{"formula": "IrCuS3", "sg": "#12", "xc": "PBEsol", "electronic density of states near the Fermi level (within about 0.4 eV) [states/eV per atom]": 0.438}
{"formula": "Ca2YAgSe4", "sg": "P2/m", "case": "neutral Ca vacancy (site 2 of 2), 32-atom cell, from the pure elements", "xc": "MACE-MPA-0 (machine-learned potential)", "remark": "doubtful", "defect formation enthalpy ΔH_f [eV]": 4.28}
{"formula": "Mn3Co4Ni5", "sg": "#38", "case": "neutral Mn vacancy (VMn) (next to 6 Co and 6 Ni), 24-atom simulation cell, with respect to the elemental phases", "xc": "HSE06", "remark": "doubtful: it includes the strain energy of another functional's geometry", "defect formation enthalpy ΔH_f [eV]": 1.26}
{"formula": "(110)-oriented MgLa2Al surface", "sg": "#123", "case": "5.3-Å-thick slab", "xc": "HSE06", "electronic density of states near the Fermi level (within about 0.2 eV) [states/eV per atom]": 0.722}